Calculated properties

## LaSc3Te6 [P21/m]
r2SCAN+rVV10 results
stiffness matrix element C11: 84.7 GPa
stiffness matrix element C12: 29.2 GPa
stiffness matrix element C13: 42.2 GPa
stiffness matrix element C22: 88.6 GPa
stiffness matrix element C23: 40.5 GPa
stiffness matrix element C33: 93.7 GPa